When Ir_{Ge} in alpha-germanium telluride is calculated with r²SCAN+rVV10, the d_min(Ir–Te), q = +1 is 2.70 Å, the off-center distance of the Ir dopant, charge state +1 is 0.27 Å, the d_min(Ir–Ge), q = -3 is 2.45 Å and the off-center distance of the Ir dopant, charge state -3 is 2.99 Å.